Computed values

H-abstraction step of adsorbed Mo((CH3)3CN)2(N(CH3)2)2 on Mo(321) at an Si areal density of 5.4 nm⁻², yielding Mo((CH3)3CN)2(CH3NCH2)(N(CH3)2)* and H*, surface cell area 1.67 nm² by harmonic transition-state theory on RPBE//rev-vdW-DF2 (remark: may be too fast, as any rise to the separated fragments isn't counted) → log10 of the reaction probability per collision from the gas (300 °C) -26.5
Ru(acac)3* → Ru(acac)2* + acac* step on ruthenium (0001) bearing 5.7 adsorbed CO per nm², 1.59 nm² cell, acac: acetylacetonate by harmonic transition-state theory on optB88-vdW//rev-vdW-DF2 (remark: the same calculation in rev-vdW-DF2 missed its lab check on clean surfaces' barriers; the path may rise further; any barrier to entering the layer is left out; only an estimate, as no saddle converged; may be too fast, as any rise to the separated fragments isn't counted) → log10 of the reaction probability per collision from the gas (300 °C, if the layer doesn't block it) 0.0